Calculated properties

Within r²SCAN, ZrTi₇Au₂Ag₂ in I4mm is found to have a theoretical bandgap of 0.00 eV.
Within PET-OMat-S (machine-learned potential), MoFeGaC in P3̄m1 (remark: without LO-TO splitting) is found to have a maximum zone-center phonon frequency (no LO-TO splitting) of 646 cm^-1.